Formula, Space group, System, Theory, Density of electronic states g(E) within roughly 0.4 eV on either side of the Fermi level [states/eV per atom]
Y8CTe4Se3, R-3m, "neutral Y vacancy (13-fold site), 32-atom cell", HSE12s, 0.284